First-principles data

r2SCAN+U gives MnSiF6 (space group R-3) a ρ of 3.42 g cm⁻³ and an energy above the convex hull of competing phases of -54 meV atom⁻¹.
DFT (PBE) predicts that cubic perovskite lanthanum titanium trioxide (no spin) has a ρ of 6.31 g cm⁻³, a cohesive energy (E_coh) of 6.95 eV/atom and a Fermi-level density of states of 0.43 per eV per atom.
DFT (r2SCAN) gives hexagonal Li₄OsIr (space group P6₃/mmc) a ρ of 7.85 g cm⁻³, a cohesive energy (E_coh) of 3.60 eV/atom and a Fermi-level density of states of 0.54 per eV per atom.
DFT (r2SCAN) gives monoclinic NaPO₃ (sodium metaphosphate) (space group P2₁/c) a ρ of 2.53 g cm⁻³, an energy above the convex hull of competing phases of 21 meV atom⁻¹ and a cohesive energy (E_coh) of 4.98 eV/atom. In experiments on NaPO3 (phase not stated), the density is 2.476 g/cm³ (described as glassy mass).